First-principles data

CaLaMg₂ [P4/mmm] was studied in r²SCAN, where its width of hyperbolic range equals 0.00 eV and its mean interband ε2 from 800 to 2500 nm equals 41.